DFT results

formula; method; remark; highest Γ-point phonon frequency including LO-TO splitting [cm⁻¹]
rock-salt CrN; optB86b-vdW; the same as without the splitting, since it is a metal in optB86b-vdW; 545